DFT results

When In₈Se₅S₃ in Cm, #8 is calculated with PBEsol+D3(BJ) (remark: doubtful: it includes the strain energy of another functional's geometry), the ΔE_mix vs. R-3m InS and R-3m InSe is 2.560 meV per atom.